| Crystal | Space group | System | Method | Remark | Result |
|---|---|---|---|---|---|
| alpha-aluminum(III) oxide | R-3c | Ga_Al–Mg_Al complex, charge 0, spin 1/2, about C1 symmetry, nucleus: O with 3 Al at 1.86 to 1.95 Å and 1 Ga at 2.08 Å, 2.54 Å from the atom with the most spin | r²SCAN on HSE06 geometries | in a test radical the isotropic part was over 25% off the all-electron value | isotropic ¹⁷O hyperfine constant A_iso -8.61 MHz; electron–nuclear dipolar coupling constant T for ¹⁷O (A∥ = A_iso + 2T) -9.88 MHz |
| monoclinic HfO2 | P21/c | Sn on Hf's site next to Ti on Hf's site, charge +1, spin 1/2, about C1 symmetry, nucleus: O with 1 Ti at 2.06 Å, 1 Hf at 2.23 Å and 1 Sn at 2.27 Å, with the most spin | DD-PBE0 on HSE06 geometries | - | isotropic ¹⁷O hyperfine constant A_iso -45.2 MHz; electron–nuclear dipolar coupling constant T for ¹⁷O (A∥ = A_iso + 2T) -121 MHz; electric quadrupole interaction constant eQV_zz/h of O-17 -13.3 MHz; N↑ − N↓ in the atom's Voronoi cell 0.817 electrons |
| monoclinic zirconium(IV) oxide | P21/c | Ge_Zr–Si_Zr complex, charge -1, spin 1/2, about C1 symmetry, nucleus: O with 1 Ge at 1.87 Å and 2 Zr at 2.09 to 2.13 Å, 1.87 Å from the atom with the most spin | HSE06 hybrid DFT | this charge is never the stable one | isotropic ¹⁷O hyperfine constant A_iso -18.8 MHz; electron–nuclear dipolar coupling constant T for ¹⁷O (A∥ = A_iso + 2T) -9.77 MHz; electric quadrupole interaction constant eQV_zz/h of O-17 -2.89 MHz; η 0.67; N↑ − N↓ in the atom's Voronoi cell 0.056 electrons; atomic s spin population ρs (PAW sphere) 0.002 electrons |